Ru (0001), bare, reaction [C2H2N3]H* + HfCp(NMe2)3 → [C2H2N3]Hf(C5H5)(NMe2)2* + HNMe2 (HfCp(NMe2)3 = (cyclopentadienyl)tris(dimethylamido)hafnium) at a full inhibitor layer of 1,2,4-triazole (bound by triazole → C2H3N3*; 3.8 per nm²), less one molecule per cell,, 1.57 nm² of surface per supercell by rev-vdW-DF2//r²SCAN+rVV10 (remark: not checked against measurements) => energy change of reaction from isolated reactants to adsorbed products -1.18 eV